Computed values

a mean-field microkinetic model on RPBE//rev-vdW-DF2 (worse than guessing on published processes) predicts that thermal ALD of Ru on Ru(0001) from Ru(CH3)Cp(CO)2, then chd (doses: 10 Pa for 2 s then 100 Pa for 10 s, with 5 s purges, chd: 1,3-cyclohexadiene) (remark: this model missed its lab check; the model has no sink for the precursor's carbon, so any that stays limits growth; no growth of Ru, with solid C favoured; that may be false, as this functional puts deposition too far uphill) has a net number of Ru atoms deposited per unit area per cycle at 200 °C of 0.00 atoms/nm² and a net number of Ru atoms deposited per unit area per cycle at 300 °C of 0.00 atoms/nm².